First-principles data

Al,Ta-codoped polar orthorhombic Hf$_{0.5}$Zr$_{0.5}$O$_{2}$ (Pca2₁) with 6.25% Al and 6.25% Ta on the cation sites, film orientation (001), biaxial strain -2%, one Hf$_{14}$Zr$_{14}$Al$_{2}$Ta$_{2}$O$_{64}$ SQS, switching path: uniform, via Pbcm, oxygen through the cation planes; LDA (remark: the same calculation in r2SCAN+rVV10 missed its lab check; real films switch at far lower fields); forward intrinsic coercive field (maximum-slope estimate from the switching path): 15.3 MV/cm; intrinsic coercive field from the maximum slope of the switching path, backward: 13.6 MV/cm
(Zn, Ti)-codoped w-AlN with Zn on 16.7% and Ti on 16.7% of cation sites, (0001) film, -2% biaxial strain, Al$_{32}$Zn$_{8}$Ti$_{8}$N$_{48}$ SQS cell, homogeneous polarization switching via the h-BN-like structure; LDA (remark: the same calculation in r2SCAN+rVV10 missed its lab check; real films switch at far lower fields); forward intrinsic coercive field (maximum-slope estimate from the switching path): 36.7 MV/cm; intrinsic coercive field from the maximum slope of the switching path, backward: 35.4 MV/cm
(Sr, Si)-codoped w-AlN with Sr on 8.33% and Si on 8.33% of cation sites, cell relaxed to zero stress, single Al$_{40}$Sr$_{4}$Si$_{4}$N$_{48}$ SQS, all units switched together via the layered hexagonal phase; r2SCAN (remark: the same calculation in r2SCAN+rVV10 missed its lab check; real films switch at far lower fields); forward intrinsic coercive field (maximum-slope estimate from the switching path): 39.0 MV/cm; intrinsic coercive field from the maximum slope of the switching path, backward: 39.6 MV/cm
(Zn, Ti)-codoped w-GaN with Zn on 16.7% and Ti on 16.7% of cation sites, (0001) film, +2% biaxial strain, Ga$_{32}$Zn$_{8}$Ti$_{8}$N$_{48}$ SQS cell, homogeneous polarization switching via the h-BN-like structure; r2SCAN+rVV10 (remark: this method missed its lab check; real films switch at far lower fields); forward intrinsic coercive field (maximum-slope estimate from the switching path): 24.9 MV/cm; intrinsic coercive field from the maximum slope of the switching path, backward: 24.7 MV/cm
polar Pca2₁ phase of Hf$_{0.5}$Zr$_{0.5}$O$_{2}$ with 6.25 cat.% Lu and compensating vacancies on 1.56% of O sites, film orientation (001), biaxial strain +2%, one Hf$_{15}$Zr$_{15}$Lu$_{2}$O$_{63}$ SQS, switching path: uniform, via Pbcm, oxygen through the cation planes; r2SCAN (remark: the same calculation in r2SCAN+rVV10 missed its lab check; real films switch at far lower fields); forward intrinsic coercive field (maximum-slope estimate from the switching path): 17.6 MV/cm; intrinsic coercive field from the maximum slope of the switching path, backward: 17.0 MV/cm
polar Pca2₁ phase of HfO$_{2}$ with 6.25 cat.% Gd and compensating vacancies on 1.56% of O sites, 0% biaxially strained (001) film, disorder represented by a single Hf$_{30}$Gd$_{2}$O$_{63}$ SQS, concerted polarization flip, polar and spacer layers exchanging roles; r2SCAN (remark: the same calculation in r2SCAN+rVV10 missed its lab check; real films switch at far lower fields); forward intrinsic coercive field (maximum-slope estimate from the switching path): 16.0 MV/cm; intrinsic coercive field from the maximum slope of the switching path, backward: 16.1 MV/cm
polar orthorhombic (Pca21) HfO2 with La on 3.12% of the cation sites and H on 1.56% of the anion sites, stress-free, one quasi-random Hf31LaO63H cell, uniform polarization reversal with oxygen crossing the cation planes, through Pbcm; r2SCAN (remark: the same calculation in r2SCAN+rVV10 missed its lab check; real films switch at far lower fields); forward intrinsic coercive field (maximum-slope estimate from the switching path): 18.1 MV/cm; intrinsic coercive field from the maximum slope of the switching path, backward: 18.1 MV/cm
polar orthorhombic (space group No. 29) ZrO$_{2}$ with Mg on 3.12% of cation sites, compensating V_O on 1.56% and uncompensated V_O on 1.56% of O sites, zero stress, single Zr$_{31}$MgO$_{62}$ SQS cell, homogeneous polarization switching with polar and spacer layers interchanged; r2SCAN+rVV10 (remark: this method missed its lab check; real films switch at far lower fields); forward intrinsic coercive field (maximum-slope estimate from the switching path): 8.7 MV/cm; intrinsic coercive field from the maximum slope of the switching path, backward: 4.5 MV/cm
w-Al$_{0.67}$Sc$_{0.33}$N:Y with Y at 16.7% of cation sites, (0001) film, +2% biaxial strain, Al$_{24}$Sc$_{16}$Y$_{8}$N$_{48}$ SQS cell, homogeneous polarization switching via the h-BN-like structure; r2SCAN+rVV10 (remark: this method missed its lab check; real films switch at far lower fields); forward intrinsic coercive field (maximum-slope estimate from the switching path): 12.0 MV/cm; intrinsic coercive field from the maximum slope of the switching path, backward: 12.2 MV/cm
polar Pca2₁ phase of HfO$_{2}$ with 12.5 cat.% Al and compensating vacancies on 3.12% of O sites, 0% biaxially strained (001) film, disorder represented by a single Hf$_{28}$Al$_{4}$O$_{62}$ SQS, concerted polarization flip, polar and spacer layers exchanging roles; LDA (remark: the same calculation in r2SCAN+rVV10 missed its lab check; a more distorted form of the stress-free polar phase is lower; real films switch at far lower fields); forward intrinsic coercive field (maximum-slope estimate from the switching path): 5.9 MV/cm; intrinsic coercive field from the maximum slope of the switching path, backward: 6.1 MV/cm
polar orthorhombic (Pca21) HfO2 with Sc on 6.25% of the cation sites and compensating vacancies on 1.56% of the O sites, (111) film at -1% biaxial strain, one quasi-random Hf30Sc2O63 cell, uniform polarization reversal with oxygen crossing the cation planes, through Pbcm; r2SCAN (remark: the same calculation in r2SCAN+rVV10 missed its lab check; real films switch at far lower fields); forward intrinsic coercive field (maximum-slope estimate from the switching path): 18.7 MV/cm; intrinsic coercive field from the maximum slope of the switching path, backward: 18.6 MV/cm
hexagonal wurtzite AlN with a cation-site Si fraction of 2.08% and an anion-site C fraction of 2.08%, cell relaxed to zero stress, single Al$_{47}$SiCN$_{47}$ SQS, all units switched together via the layered hexagonal phase; r2SCAN (remark: the same calculation in r2SCAN+rVV10 missed its lab check; real films switch at far lower fields); forward intrinsic coercive field (maximum-slope estimate from the switching path): 32.9 MV/cm; intrinsic coercive field from the maximum slope of the switching path, backward: 32.7 MV/cm
polar Pca2₁ phase of HfO$_{2}$ with 12.5 cat.% Gd and compensating vacancies on 3.12% of O sites, film orientation (111), biaxial strain 0%, one Hf$_{28}$Gd$_{4}$O$_{62}$ SQS, switching path: uniform, via Pbcm, oxygen through the cation planes; r2SCAN (remark: the same calculation in r2SCAN+rVV10 missed its lab check; real films switch at far lower fields); forward intrinsic coercive field (maximum-slope estimate from the switching path): 23.6 MV/cm; intrinsic coercive field from the maximum slope of the switching path, backward: 30.6 MV/cm
polar Pca2₁ phase of Hf$_{0.75}$Zr$_{0.25}$O$_{2}$ with 6.25 cat.% Ca and compensating vacancies on 3.12% of O sites, zero stress, one Hf$_{23}$Zr$_{7}$Ca$_{2}$O$_{62}$ SQS supercell, coherent switching path through the t-phase; r2SCAN (remark: the same calculation in r2SCAN+rVV10 missed its lab check; the tetragonal structure is distorted; real films switch at far lower fields); forward intrinsic coercive field (maximum-slope estimate from the switching path): 13.6 MV/cm; intrinsic coercive field from the maximum slope of the switching path, backward: 9.6 MV/cm
polar Pca2₁ phase of ZrO$_{2}$ with 12.5 cat.% Sc and compensating vacancies on 3.12% of O sites, ε = 0% (biaxial), (111) film, Zr$_{28}$Sc$_{4}$O$_{62}$ SQS supercell, uniform P reversal along the tetragonal-mediated path; PBEsol (remark: the same calculation in r2SCAN+rVV10 missed its lab check; the polar phase is strongly distorted; real films switch at far lower fields); forward intrinsic coercive field (maximum-slope estimate from the switching path): 5.4 MV/cm; intrinsic coercive field from the maximum slope of the switching path, backward: 4.9 MV/cm
(Zn, Ge)-codoped w-GaN with Zn on 16.7% and Ge on 16.7% of cation sites, cell relaxed to zero stress, single Ga$_{32}$Zn$_{8}$Ge$_{8}$N$_{48}$ SQS, all units switched together via the layered hexagonal phase; r2SCAN+rVV10 (remark: this method missed its lab check; real films switch at far lower fields); forward intrinsic coercive field (maximum-slope estimate from the switching path): 40.7 MV/cm; intrinsic coercive field from the maximum slope of the switching path, backward: 40.5 MV/cm